Computed values

Crystal, Case, Method, Remark, "Lasting energy change (of the relaxed slab and whatever left it, at rest, over the untouched slab and the free projectile) [eV]"
(100) face of Si0.5Ge0.5 with a dimer reconstruction of 2×1 periodicity and one chemisorbed chlorine per dimer atom, "one impact of a neutral 25 eV Xe atom, normal incidence, b(Cl) = 0.53 Å and b(Ge) = 1.22 Å, with Cl 2.0 Å above the top and Ge at it, Ts = 0 K", RPBE on r²SCAN geometries, "not checked against measurements; a longer run might end differently; the slab is thin for this impact; one trajectory, not a mean", 4.39
pristine molybdenum (110) surface, "one impact of a neutral 75 eV Ar atom, 0° off normal, aimed 0.1 Å from the uppermost Mo, initial line of flight 0.10 Å from top Mo and 1.47 Å from Mo at depth 2.1 Å, T_sub = 0 K", r²SCAN+rVV10 on r²SCAN geometries, "not checked against measurements; a longer run might end differently; not converged with the k-mesh; one trajectory, not a mean", 3.08
H-terminated Si(111) (one H per surface Si atom), "one impact of a neutral 25 eV Ar atom, 0° incidence (along the normal), aimed 0.1 Å from the top Si atom, passing an H 1.5 Å above the top at 0.10 Å and an Si at the top at 0.10 Å, slab temperature 0 K", PBEsol on r²SCAN geometries, "not checked against measurements; one trajectory, not a mean", 7.99